Computed values

| Compound | Space group | System | Theory | Long-wavelength refractive index (HSE06-IPA) | HSE06 independent-particle birefringence in the long-wavelength limit |
|---|---|---|---|---|---|
| SrSmFeO₄ | Aem2 | wavelength: 193 | HSE06 with independent particles, at long wavelengths | 2.03 | 0.032 |
| AgMgF₅ | C2/c | wavelength: 193 | HSE06 with independent particles, at long wavelengths | 1.66 | 0.334 |
| TlMnBr3 | Cmcm | wavelength: 193 | HSE06 with independent particles, at long wavelengths | 2.10 | 0.026 |
| ScSiTe₃ | R3̄ | wavelength: 500 | HSE06 with independent particles, at long wavelengths | 3.09 | 0.280 |